Task: estimate the GGA-PBEsol result for Zr3Sn (Pmmn).
Answer: electron-phonon coupling constant λ 0.609 and electrons' mean free path at 300 K 2.390 nm

Task: estimate the r²SCAN result for tetragonal CsNaHgTe2 (No. 119).
Answer: mean electron mass 0.14 m_e